Simulation summary

At the HSE06@PBE level, the (001) surface of scheelite-type ZrSiO₄ (8.0 Å film) shows a calculated smallest direct gap of 6.171 eV.